Simulation summary

We ran PBEsol on PtPdSn₄ in #123 (remark: without LO-TO splitting) and found that its maximum zone-center phonon frequency (no LO-TO splitting) is 170 1/cm.
When NaBaLaCl₆ in #143 is calculated with PBEsol (remark: without LO-TO splitting), the maximum zone-center phonon frequency (no LO-TO splitting) is 227 1/cm.
When Ca₂BiBr in #166 (uniaxial strain ε = +1% along [0001]) is calculated with r2SCAN (remark: without LO-TO splitting), the maximum zone-center phonon frequency (no LO-TO splitting) is 201 1/cm.
When Hf₂ZrS₂Se₄ in #12 (-3% biaxial strain parallel to (001)) is calculated with HSE06+D3(BJ) (remark: without LO-TO splitting), the maximum zone-center phonon frequency (no LO-TO splitting) is 333 1/cm.